{"formula": "ThRuSi3", "sg": "I4mm", "case": "(100) surface, 4.2 Å film", "xc": "MS1", "remark": "doubtful: it includes the strain energy of another functional's geometry", "surface energy [J/m²]": 1.56}
{"formula": "YMn2GeSi", "sg": "I4mm", "xc": "r²SCAN", "density of states within about 0.2 eV of the Fermi level [states/eV per atom]": 0.513, "spin polarisation near the Fermi level [%]": -36.74, "largest spin moment on one atom [μB]": 2.392}
{"formula": "YNb2B6 (10-10)", "sg": "P6/mmm", "case": "9.4-Å-thick slab", "xc": "r²SCAN", "work function [eV]": 5.02}
{"formula": "L12 Pd3Ag", "xc": "vdW-DF-cx", "remark": "doubtful", "mean Fermi velocity [10⁵ m/s]": 2.967}
{"formula": "Hf3ZrS3Se5", "sg": "P1", "case": "Cl-on-Se substitution (site 1 of 5), 1 out of 10", "xc": "r²SCAN", "remark": "doubtful", "net spin moment of the cell [μB]": 0.293, "largest spin moment on one atom [μB]": 0.073}
{"formula": "Ti4MoBi (010)", "sg": "C2/m", "case": "6.8-Å-thick slab", "xc": "GGA-PBEsol", "density of states within about 0.2 eV of the Fermi level [states/eV per atom]": 1.268}
{"formula": "ErAu2Sn", "sg": "I4/mmm", "xc": "GGA-PBEsol", "computed band gap [eV]": 0.00}
{"formula": "CrGaAl2", "sg": "I4/mmm", "case": "Fe-on-Cr substitution, 1 out of 8", "xc": "r²SCAN", "density of states within about 0.4 eV of the Fermi level [states/eV per atom]": 0.257, "spin polarisation near the Fermi level [%]": 1.46, "net spin moment of the cell [μB]": 0.112, "largest spin moment on one atom [μB]": 2.885}
{"formula": "Ta2MoSi2", "sg": "P4/mbm", "case": "(100) surface, 13.1 Å film", "xc": "GGA-PBEsol", "work function [eV]": 4.56}
{"formula": "GdNbO4", "sg": "C2/c", "xc": "r²SCAN", "largest spin moment on one atom [μB]": 6.750}
{"formula": "Nb13Rh3", "sg": "Amm2", "xc": "r2SCAN+SOC", "density of states within about 0.4 eV of the Fermi level [states/eV per atom]": 0.799}
{"formula": "pseudo-hollandite TlCr5S8", "case": "neutral Cr monovacancy (site 1 of 3), 28 atoms per supercell", "xc": "r2SCAN+rVV10", "remark": "not the ground state", "net spin moment of the cell [μB]": 24, "largest spin moment on one atom [μB]": 2.875}
{"formula": "BaPd2Al3", "sg": "Cmcm", "case": "Au-on-Pd substitution, 1 out of 8", "xc": "LAK", "remark": "doubtful: it includes the strain energy of another functional's geometry", "substitution energy [eV]": 0.48}
{"formula": "NaAuO2", "sg": "Cmcm", "case": "Ni-on-Au substitution, 1 out of 8", "xc": "r²SCAN", "lattice constant a [Å]": 3.545, "lattice constant b [Å]": 11.20, "lattice constant c [Å]": 5.816, "mean distance from the doped site to its 4 nearest neighbours [Å]": 1.826, "change in volume per atom [%]": -1.631}
{"formula": "KNa7O4", "sg": "P3m1", "xc": "HSE", "mean electron effective mass [electron masses]": 0.42}
{"formula": "oP10-FeB4", "case": "Ni-on-Fe substitution, 1 out of 8", "xc": "MS-B86bl", "remark": "doubtful: it includes the strain energy of another functional's geometry", "substitution energy [eV]": 1.34}
{"formula": "Ti4Co3Pd", "sg": "R-3m", "xc": "r²SCAN", "remark": "doubtful", "volume [Å³ per atom]": 14.1}
{"formula": "K2CdSnS4 (001)", "sg": "I-42m", "case": "13.4-Å-thick slab", "xc": "HSE", "electron affinity [eV]": 5.27}
{"formula": "SrCrMn2F8 (100)", "sg": "Cmmm", "case": "7.0-Å-thick slab", "xc": "GGA-PBEsol", "remark": "not the ground state", "ionization potential [eV]": 3.78}
{"formula": "RhBiS2", "sg": "R-3m", "xc": "HSE", "density of states within about 0.4 eV of the Fermi level [states/eV per atom]": 0.122}
{"formula": "Zr2BrCl3I4", "sg": "P1", "xc": "rev-vdW-DF2", "volume [Å³ per atom]": 34.9}
{"formula": "BaCuZn2", "sg": "R-3m", "xc": "GGA-PBEsol", "volume [Å³ per atom]": 22.6}
{"formula": "Sr2Au3Ga", "sg": "Pmm2", "xc": "DFT-LDA", "density of states within about 0.4 eV of the Fermi level [states/eV per atom]": 0.508}
{"formula": "CsNa2Bi (10-11)", "sg": "P-3m1", "case": "8.9-Å-thick slab", "xc": "HSE", "ionization potential [eV]": 2.86}